According to PET-MAD-S 1.6 (machine-learned potential), ordered Hf0.25Ti0.75Si0.5Ge0.5 (Pm, no. 6) has a modulus of rigidity (Hill average) of 81.08 GPa, a Young's modulus (Voigt–Reuss–Hill average) of 201.5 GPa, a νH of 0.243, a vL (polycrystal) of 5.921 km s⁻¹, a vt (polycrystal) of 3.451 km s⁻¹ and a θD^el of 452.7 K.
According to PET-OMat-S (machine-learned potential), HgInPSe (R3m) has a modulus of rigidity (Hill average) of 21.87 GPa, a Young's modulus (Voigt–Reuss–Hill average) of 56.97 GPa, a C11 of 78.36 GPa, a C12 of 28.61 GPa, a C13 of 30.90 GPa and a C33 of 97.75 GPa.
According to PET-OMat-S (machine-learned potential), Be1 Fe2 Si1 (P4/mmm, no. 123) has a modulus of rigidity (Hill average) of 105.6 GPa, a Young's modulus (Voigt–Reuss–Hill average) of 269.5 GPa, a C11 of 287.6 GPa, a C12 of 147.6 GPa, a C13 of 155.0 GPa and a C33 of 317.9 GPa.
At the MACE-MPA-0 (machine-learned potential) level, La2AlSi2 (Immm) (on the lattice of Sc2AlSi2) shows a modulus of rigidity (Hill average) of 77.21 GPa, a Young's modulus (Voigt–Reuss–Hill average) of 207.4 GPa, a νH of 0.343, a vL (polycrystal) of 6.874 km s⁻¹, a vt (polycrystal) of 3.361 km s⁻¹ and a θD^el of 432.6 K.